Simulation summary

crystal	space group	system	theory	remark	result
Hf1 Ti2	P6/mmm, no. 191	-	DFT (r2SCAN)	-	electron-phonon resistivity at 300 K 55 μΩ-cm
Ag4 Ca1 Hg2 Sr5	C2/m, no. 12	-	r²SCAN+SOC	doubtful: it includes the strain energy of another functional's geometry	formation enthalpy -0.4 eV per atom
Ag1 Cs2 H6 Rh1	P-3m1, no. 164	-	HISS	without LO-TO splitting	top zone-centre optical mode 1872 cm⁻¹
Ag3 C6 Li2 Na1	R32, no. 155	-	DFT-LDA	-	effective mass of electrons 0.32 m₀
Ge3 Ni2 Pt1	P4/mmm, no. 123	-	DFT (r2SCAN)	-	average DOS within approximately ±0.2 eV of the Fermi level 0.449 states/eV per atom
Al2 Be2 N1 P5 Si2	P1, no. 1	-	r²SCAN+D3(BJ)	-	effective mass of electrons 0.48 m₀
Pt3 S2 Se3 Te1	Cm, no. 8	under uniaxial strain of -3% in the [010] direction, other dimensions fixed	r²SCAN+D3(BJ)	-	average DOS within approximately ±0.2 eV of the Fermi level 0.096 states/eV per atom; strain energy per atom 11.16 meV atom⁻¹; uniaxial stress (tension positive) -5.742 GPa
LuB2C2	I4/mcm	-	rev-vdW-DF2	-	average DOS within approximately ±0.2 eV of the Fermi level 0.165 states/eV per atom